DFT results

1. Ho1 I1 S1 in Pmmn, at 300 K: r2SCAN+rVV10 lattice contribution to the thermal conductivity parallel to a 3.8 W/m-K, κph ∥ b 3.1 W/m-K, c-axis lattice thermal conductivity 0.46 W/m-K